Calculated properties

compound & system & theory & ratio of the best axis's power factor to that of a mix of grains, with electrons \\
\hline
2H-SnS$_{2}$ & temperature: 600, doping: 20 & r²SCAN & 1.47 \\
rutile SnO$_{2}$ & temperature: 600, doping: 20 & r²SCAN & 1.13 \\